DFT results

compound & symmetry & system & functional & remark & result \\
\hline
diamond(111), with one H on each top C atom, after replacing 4.6 H per nm² by Cl & - & cell area 0.88 nm² & rev-vdW-DF2//r2SCAN+rVV10 & r2SCAN+rVV10 missed its lab check on level shifts & vacuum potential energy step change from the unmodified surface, relative to the deep-slab potential 1.41 eV \\
AlH(CH3)2(a) → AlH(CH3)(a) + CH3(a) on Al-terminated Al3Ti(110) with 3.6 adsorbed CH3CH(CH3)O per nm² & - & A = 1.4 nm² & optB88-vdW//rev-vdW-DF2 & the same calculation in rev-vdW-DF2 missed its lab check on clean surfaces' barriers; the layer rearranges into a higher form than its reference, and a lower one may exist; only an estimate, as no saddle converged & reverse barrier height, Eb,rev, from products at infinite separation on the surface 0.79 eV; saddle-point energy with respect to the gaseous reactant -0.92 eV \\
H_i near the interfaces of the ZrO2/SiO2/Si(001) stack & - & 2.1 Å into the amorphous SiO2 from interface 2, the first interface of SiO2 with ZrO2, bonded to 1 O at charge +1, bonded to 1 Zr at charge -1, Fermi level at the VBM of Si, against H2 molecules & HISS & one site in one model; not checked against measurements & defect formation energy E_f for q = +1 -0.09 eV; defect formation energy E_f for q = -1 0.89 eV \\
Zn4SeS3 & P-43m & Mg on Zn's site, an ordered alloy & r²SCAN & - & Bader charge of the Mg atom in charge state 0 1.67 e \\
a-InGaO (In:Ga = 2:1) & - & quenched sample no. 5, free of defects & LAK ΔSCF on r2SCAN geometries & such values missed their lab check; a learned potential made the glass & offset of the average oxygen 1s minus indium 3d binding-energy difference from the crystalline In2O3 value 0.00 eV; change in mean [BE(O 1s) − BE(Ga 2p)] vs. crystalline β-Ga2O3 -0.41 eV \\
HfZrO4 & Pc & C on O's site next to Ga on Hf's site, polar orthorhombic phase, Hf and Zr in alternate (001) planes, charge +3, at a 3-fold site of O, C1 symmetry, local vibrational mode: the highest of 4 & RPBE at r2SCAN's lattice & its lab check passed, but had no case like this; the structure may be metastable in r2SCAN & harmonic frequency ω 1108 cm⁻¹ \\
a shorted capacitor of tetragonal (P4mm) BaTiO3 (001) between Ru(0001) electrodes & - & 11 cation planes thick, ending in BaO, hcp Ru strained to fit the film, single domain, planes counted from the interface that the polarization points away from & r2SCAN+rVV10 & not checked against measurements; an interface reacted & out-of-plane polar shift between the cation and anion sublattices at cation layer 7 0.14 Å; out-of-plane polar shift between the cation and anion sublattices at cation layer 8 0.15 Å; out-of-plane polar shift between the cation and anion sublattices at cation layer 9 0.14 Å; out-of-plane polar shift between the cation and anion sublattices at cation layer 10 0.14 Å; out-of-plane polar shift between the cation and anion sublattices at cation layer 11 0.17 Å \\
the aqueous cleavage of the Cd-Te bond of Cd(OH)(H2O)2-TeH (a cluster model of CdTe) by HBr & - & 3 further explicit waters, etchant at 1 mol/L, its parts already together, a path on which the metal first binds the new group & PBE0-D3(BJ)/SMD//B3LYP-D4 & this method missed its lab check; a structure keeps a stray imaginary mode; includes the metal's uptake of water; the metal may hold too few waters & G_rel of the reactant complex (RC) at 25 °C, with the infinitely separated reactants set to zero -69.1 kJ/mol; ΔG of TS1 for Cd-Br bond formation at 25 °C with respect to the separate reactants -59.7 kJ/mol; G_rel of the intermediate after coordination of a new non-water ligand to the metal and before bond cleavage (25 °C, reference: separated reactants) -93.2 kJ/mol; Gibbs energy of the second transition state relative to the separated reactants, Cd–O forms and Cd–Te breaks, 25 °C -32.1 kJ/mol; free energy of the product complex with respect to the isolated reactants at 25 °C -36.0 kJ/mol \\
H2* → 2 H* on the (111) facet of Al3Sc, Al/Sc-terminated and precovered with 8.6 Cl per nm² & - & A = 1.16 nm² & RPBE//rev-vdW-DF2 & - & activation energy from the adsorbed reactant 0.90 eV; reverse barrier height, Eb,rev, from products at infinite separation on the surface 1.16 eV; saddle-point energy with respect to the gaseous reactant 0.92 eV \\
free-standing wz-AlN(0001) (bulk space group P6_3mc, thickness of 7 cation layers) & - & 2×2 supercell, 3 × (OH⁻ on the +P face, H⁺ on the −P face), 1 La_Al per 33 Å² cell in the middle layers & one-shot HSE06 on r2SCAN+rVV10 orbitals and geometries & not checked against measurements & solution energy (taking up rock-salt LaN and giving off wurtzite AlN) 3.742 eV per La \\
In-Ga-Zn oxide (amorphous, 1:2:1 metal atomic ratio) & - & O atom (neighbours Ga at 1.80 Å (which has 4 O), In at 2.09 Å (5 O), In at 2.25 Å (6 O)), sample 7, generated by quenching, no defect introduced, smeared by 1 eV, energy axis anchored to the peak position measured for ZnO & LAK with a full core hole on r2SCAN geometries & not checked against measurements; a learned potential made the glass & O K-edge absorption cross section at the 1st of 2 peaks 0.87 Mb; absolute height of the 2nd of 2 peaks in the oxygen K-edge absorption spectrum 1.06 Mb \\
rock-salt ZnO co-doped with 25 at.% Na and 25 at.% Y (cation basis) & - & fully relaxed, single Zn24Na12Y12O48 SQS & DFT-LDA & the same calculation in HSE06 missed its lab check & calculated band gap (counting any defect levels) 2.23 eV \\
the reaction Cu(P(CH3)3)(Cp)* → Cu(P(CH3)3)* + (Cp)* on Cu(111) & - & - & RPBE//rev-vdW-DF2 & this method puts whole depositions too far uphill & ΔE of reaction with adsorbates at infinite separation -0.36 eV \\
the aqueous cleavage of the Si-O bond of SiF3-OSi(OH)3 (a cluster model of SiO2) by H3PO4 & - & 4 further explicit waters, etchant at 1 mol/L, associative path & ωB97M-V/SMD//B3LYP-D4 & this method missed its lab check; in ωB97M-V/SMD it lies below a neighboring minimum, so is no barrier from that side & relative Gibbs energy of TS4 (hydrogen transfer, 25 °C, separated reactants taken as zero) 32.4 kJ/mol \\
reaction Rh(EtCp)(chd)* → Rh(EtCp)* + chd* on Rh(211) & - & chd: 1,3-cyclohexadiene & harmonic transition-state theory on optB88-vdW//rev-vdW-DF2 & the same calculation in rev-vdW-DF2 missed its lab check on barriers; an adsorbate's ring lies on the surface, and has nearly left its metal; DFT didn't follow the whole path & log10 of the forward rate constant in s⁻¹ at 200 °C 13.0; log10 of the forward rate constant in s⁻¹ at 300 °C 13.1; log10 of the forward rate constant in s⁻¹ at 400 °C 13.1; log10 of the reverse reaction rate per site in s⁻¹ at unit coverages and 300 °C -2.4 \\
zinc-blende BP & F-43m & substitutional Ir impurity at the B site, best-case growth conditions for incorporation, μ_Ir = -1.08 eV and μ_B = -0.26 eV with the elemental standard states as zero & r2SCAN with HSE06 band edges & not checked against measurements & defect formation energy of the +2 charge state for EF at the valence band edge 2.70 eV; defect formation energy of the +1 charge state for EF at the valence band edge 3.08 eV; defect formation energy of the 0 charge state for EF at the valence band edge 4.05 eV; defect formation energy of the -1 charge state for EF at the valence band edge 5.97 eV; formation energy with the Fermi level at midgap 4.05 eV \\